{"formula": "O_i defect in amorphous In-Ga-Zn oxide, cation ratio In:Ga:Zn = 2:1:2", "case": "charge 0, as a peroxide ion, with O bonded to Ga at 1.97 Å, In at 2.24 Å, and O bonded to Zn at 1.98 Å, Zn at 2.00 Å, Zn at 2.43 Å", "xc": "DFT (r2SCAN)", "remark": "a learned potential made the glass", "interatomic distance in the O–O bond [Å]": 1.495, "harmonic frequency of the defect's highest localized mode with the host clamped [cm^-1]": 845, "Bader charge averaged over those O atoms [e]": -0.72}
{"formula": "self-trapped holes (a peroxide at charge +2) in amorphous Ga-Zn oxide (Ga:Zn = 1:2)", "case": "charge +2, as a peroxide ion, with O bonded to Ga at 1.99 Å, Zn at 2.01 Å, and O bonded to Zn at 2.05 Å, Zn at 2.18 Å, Zn at 2.19 Å", "xc": "DFT (r2SCAN)", "remark": "a learned potential made the glass; the holes would rather be in the valence band", "interatomic distance in the O–O bond [Å]": 1.487, "harmonic frequency of the defect's highest localized mode with the host clamped [cm^-1]": 835, "Bader charge averaged over those O atoms [e]": -0.71}
{"formula": "an interstitial O2 molecule in amorphous In-Ga-Zn oxide (In:Ga:Zn = 2:1:3)", "case": "charge -2, as a peroxide ion, with O bonded to In at 2.17 Å, In at 2.22 Å, and O bonded to Zn at 1.93 Å, In at 2.16 Å", "xc": "DFT (r2SCAN)", "remark": "a learned potential made the glass", "interatomic distance in the O–O bond [Å]": 1.477, "harmonic frequency of the defect's highest localized mode with the host clamped [cm^-1]": 892, "Bader charge averaged over those O atoms [e]": -0.70}